Simulation summary

EuPdIn (Pnma) | r2SCAN | N_5d(E_F) of Eu in states/(eV·Eu atom) 0.53 | N_4f(E_F) of Eu in states/(eV·Eu atom) 0.87 | N_4d(E_F) of Pd in states/(eV·Pd atom) 0.19 | N_5s(E_F) of In in states/(eV·In atom) 0.047 | N_5p(E_F) of In in states/(eV·In atom) 0.64